Calculations on gas-phase ligand exchange between MoO2F2 and Si2H6 to form MoH(O)2F and SiH3SiH2F with ωB97M-V//ωB97X-D3(BJ) yield an Eckart-barrier tunneling enhancement factor at the highest saddle point at 100 °C of 1, an Eckart-barrier tunneling enhancement factor at the highest saddle point at 200 °C of 1, an Eckart-barrier tunneling enhancement factor at the highest saddle point at 300 °C of 1 and an Eckart-barrier tunneling enhancement factor at the highest saddle point at 400 °C of 1.

Calculations on the gas-phase proton-transfer reaction SiH2Cl2 + HI → SiHCl2I + H2 with ωB97M-V//ωB97X-D3(BJ) yield an Eckart-barrier tunneling enhancement factor at the highest saddle point at 100 °C of 1.5, an Eckart-barrier tunneling enhancement factor at the highest saddle point at 200 °C of 1.3, an Eckart-barrier tunneling enhancement factor at the highest saddle point at 300 °C of 1.2 and an Eckart-barrier tunneling enhancement factor at the highest saddle point at 400 °C of 1.1.

With ωB97M-V//ωB97X-D3(BJ), we obtain for the gas-phase reaction HfI4 + cyclo[CH2SiH2CH2SiH2] → Hf(CH2SiH2CH2SiH2I)I3 (second reactant: a molecular model of a carbosilane ring of two Si; surface modeled: a low-k organosilicate) (remark: another of the model's groups binds in the highest saddle, which may lie too low) an Eckart-barrier tunneling enhancement factor at the highest saddle point at 100 °C of 1, an Eckart-barrier tunneling enhancement factor at the highest saddle point at 200 °C of 1, an Eckart-barrier tunneling enhancement factor at the highest saddle point at 300 °C of 1 and an Eckart-barrier tunneling enhancement factor at the highest saddle point at 400 °C of 1.

Calculations on the gas-phase abstraction Pt(acac)2 + H → Pt(CH3C(O)CHC(CH2)O)(acac) + H2 (acac: acetylacetonate) with ωB97M-V//ωB97X-D3(BJ) yield an Eckart-barrier tunneling enhancement factor at the highest saddle point at 100 °C of 4.7, an Eckart-barrier tunneling enhancement factor at the highest saddle point at 200 °C of 2.6, an Eckart-barrier tunneling enhancement factor at the highest saddle point at 300 °C of 1.9 and an Eckart-barrier tunneling enhancement factor at the highest saddle point at 400 °C of 1.6.

Calculations on the gas-phase silylation reaction SiH3N(CH3)2 + SiHCl3 → CH3N(CH3)SiH2SiCl3 + H2 with ωB97M-V//ωB97X-D3(BJ) yield an Eckart-barrier tunneling enhancement factor at the highest saddle point at 100 °C of 2.4, an Eckart-barrier tunneling enhancement factor at the highest saddle point at 200 °C of 1.7, an Eckart-barrier tunneling enhancement factor at the highest saddle point at 300 °C of 1.4 and an Eckart-barrier tunneling enhancement factor at the highest saddle point at 400 °C of 1.3.

Calculations on gas-phase CH4 activation by Mo(CO)5 through oxidative addition to yield MoH(CH3)(CO)5 with ωB97M-V//ωB97X-D3(BJ) yield an Eckart-barrier tunneling enhancement factor at the highest saddle point at 100 °C of 1.2, an Eckart-barrier tunneling enhancement factor at the highest saddle point at 200 °C of 1.1, an Eckart-barrier tunneling enhancement factor at the highest saddle point at 300 °C of 1.1 and an Eckart-barrier tunneling enhancement factor at the highest saddle point at 400 °C of 1.1.

With ωB97M-V//ωB97X-D3(BJ), we obtain for the gas-phase reaction CH3CH2SH + Si(NH2)(OSiH3)3 → NH3 + Si(OSiH3)3(SCH2CH3) (second reactant: a molecular model of an amino group on oxide; surface modeled: silicon oxynitride) an Eckart-barrier tunneling enhancement factor at the highest saddle point at 100 °C of 1, an Eckart-barrier tunneling enhancement factor at the highest saddle point at 200 °C of 1, an Eckart-barrier tunneling enhancement factor at the highest saddle point at 300 °C of 1 and an Eckart-barrier tunneling enhancement factor at the highest saddle point at 400 °C of 1.

Calculations on the gas-phase abstraction MoO2F2 + H → MoO2F + HF with ωB97M-V//ωB97X-D3(BJ) yield an Eckart-barrier tunneling enhancement factor at the highest saddle point at 100 °C of 1.4, an Eckart-barrier tunneling enhancement factor at the highest saddle point at 200 °C of 1.2, an Eckart-barrier tunneling enhancement factor at the highest saddle point at 300 °C of 1.2 and an Eckart-barrier tunneling enhancement factor at the highest saddle point at 400 °C of 1.1.